Simulation summary

- TlLaTe4 (space group P4/nbm): r2SCAN+rVV10 net moment 0.0 μB per atom
- YCuTe2 (space group P3m1), temperature: 600, bands: hse06, carriers: electrons, doping: 19: strained cells' stresses (r2SCAN+rVV10) longitudinal modulus, as AMSET was given it 93 GPa
- GaO (space group Imm2): strained cells' stresses (r2SCAN) longitudinal modulus, as AMSET was given it 135 GPa
- Fe8C (space group I4/mmm), (211) surface: r2SCAN meta-GGA work function 4.0 eV